At the DFT (PBEsol) level, BaSrGe (space group F-43m) shows a compression modulus of 25 GPa.
According to DFT (PBEsol), Cr3Ge (space group Pm-3n) (-4.5% biaxial strain in the (111) plane, other dimensions held) has a wavenumber of the lowest-lying optical phonon at the Brillouin zone centre (negative if imaginary) of 184.1 cm^-1.
At the PET-OMat-S (machine-learned potential) level, Hg2ZnSe2Te (space group I-4m2) (remark: without LO-TO splitting) shows a highest-frequency Γ mode without LO–TO splitting of 176 cm^-1.
According to r2SCAN meta-GGA, FeCo4Mn (space group P6/mmm) (-2.4% uniaxial strain along [0001]) (remark: doubtful) has an electronic density of states near the Fermi level (within about 0.2 eV) of 0.884 states/eV per atom, a spin polarization around the Fermi energy of -51.86 %, a maximum local spin moment of 3.734 μ_B, a strain energy per atom of -19.92 meV per atom and a σ_uniaxial (tensile > 0) of -8.418 GPa.